First-principles data

[r2SCAN with independent particles and HSE06's gap] chalcopyrite BeSnAs2 (I-42d), gap: HSE06, wavelength: 1550, thickness: 500: difference in optical absorption threshold between polarizations = 0.11 eV, linear absorption coefficient at a wavelength of 1550 nm = 0.00 per μm, theoretical maximum solar cell efficiency for a film 500 nm thick = 18.4 %, independent-particle electronic dielectric constant = 10.88